Simulation summary

PBEsol predicts that P diffusion along the (21-31) twin boundary in hcp Ru (remark: the same calculation in r2SCAN missed its lab check) has an energy of the substitutional P above the most stable state of P there of 0.18 eV, an energy of the pair of substitutional P and a vacancy on Ru sites above the most stable state of P there of 1.48 eV and an energy of the P interstitial or interstitialcy above the most stable state of P there of 0.00 eV.